* NbO$_8$Ta$_2$Ti [C2/m]: AM05 E$_{form}$ -2.83 eV per atom